Computed values

| formula | symmetry | system | theory | remark | result |
|---|---|---|---|---|---|
| Sc4Bi4TeSe3 | I4mm | - | HSE06 | doubtful: it includes the strain energy of another functional's geometry | formation energy per atom -1.0 eV atom⁻¹ |
| YIrSi3 | I4mm | As substituting for Si (5-fold site), 1 in 15 | HSE06 | - | ΔE_sub 0.1 eV |
| La3RhAg2In3 | P31m | neutral La vacancy, 27-atom cell | r2SCAN+SOC | - | near-Fermi-level density of states (DOS, window half-width ≈ 0.4 eV) 0.775 states/eV per atom |
| Ge4S2SeTe | No. 160 | - | r2SCAN+SOC | - | calculated maximum bandgap in the neighbourhood of the Fermi energy 0.356 eV; calculated energy gap between occupied and unoccupied states 0.356 eV |
| CaRhBi2 | No. 129 | Pb-for-Bi substitution (Pb_Bi) (8-fold site), 1 in 16 | TM | - | near-Fermi-level density of states (DOS, window half-width ≈ 0.4 eV) 0.596 states/eV per atom |
| Cd2HgSe2Te | No. 156 | (11-20) face, 8.8 Å film | r2SCAN+D3(BJ) | - | E_vac − E_VBM 5.6 eV |
| MgY4In3 | No. 139 | (100) face, 5.2 Å film | r2SCAN | - | γ_surf 1.0 J m-2 |
| Sr2GeO4 | No. 11 | (100) face, 10.8 Å film | r2SCAN | - | γ_surf 0.7 J m-2 |